First-principles data

Task: estimate the LAK on r2SCAN geometries result for an O atom (bonded to 2 In, 1 Ga and 1 Zn at 1.98 to 2.16 Å) in a-InGaZnO4 model prepared by cooling at 3 K/ps (defect-free, melt-quenched sample 1) (remark: such values missed their lab check; a learned potential made the glass).
Answer: ¹⁷O quadrupolar coupling constant C_Q 1.16 MHz